Simulation summary

optPBE-vdW predicts that a neutral In-on-Se antisite defect (In_Se) (site 1 of 4) in hexagonal ordered In0.5Ga0.5Se (P-6m2, no. 187) (48-atom cell) has a calculated gap between filled and empty levels of 0.000 eV.

HSE gives substitutional Re on the Cu site (Re_Cu) in 3R-copper aluminum dioxide (1 in 16) a calculated gap between filled and empty levels of 0.780 eV, a net spin moment of the cell of 4 μB and a largest spin moment on one atom of 2.130 μB.

GW (G0W0@r²SCAN) predicts that a neutral Ca interstitial (Ca_i) in monoclinic Ca5CoO6 (C2/m, no. 12) (36-atom cell) has a calculated gap between filled and empty levels of 2.199 eV.

DD-r²SCANH predicts that a neutral As-on-Al antisite defect (As_Al) (site 1 of 4) in orthorhombic ordered Ga0.125Al0.875As (Amm2, no. 38) (64-atom cell) has a calculated gap between filled and empty levels of 1.137 eV.

evGW@r²SCAN gives substitutional Cu on the Si site (Cu_Si) in hexagonal silicon(IV) oxide (SiO2) (P6322, no. 182) (1 in 12) a calculated gap between filled and empty levels of 4.202 eV.

WC gives ScAl3C3 (P63/mmc) a calculated gap between filled and empty levels of 0.000 eV.

B1WC predicts that monoclinic copper(II) metasilicate (CuSiO3) (P21/m, no. 11) (remark: not the ground state) has a calculated gap between filled and empty levels of 2.934 eV and a largest spin moment on one atom of 0.711 μB.

HSE gives a neutral vacant Te site (Va_Te) (site 4 of 5) in monoclinic Ge2Sb4S3Te5 (Cm, no. 8) (42-atom cell) a calculated gap between filled and empty levels of 0.082 eV.

HSE gives substitutional C on the As site (C_As) (site 1 of 3) in monoclinic AgSn2As3 (Cc, no. 9) (1 in 18) a calculated gap between filled and empty levels of 0.000 eV.

HISS predicts that rhombohedral Zn2Si33C35 (R3, no. 146) (far pair) (remark: doubtful: the run may have ended in a false, metastable or unconverged electronic or spin state) has a calculated gap between filled and empty levels of 0.000 eV.

r²SCAN gives a neutral vacant Mg site (Va_Mg) (site 2 of 3) in orthorhombic Mg3Cd3Zn2O8 (Amm2, no. 38) (32-atom cell) a calculated gap between filled and empty levels of 0.000 eV.

GGA-PBEsol predicts that substitutional Ca on the Zn site (Ca_Zn) in stannite-type copper zinc tin sulphide (1 in 4) has a calculated gap between filled and empty levels of 0.064 eV.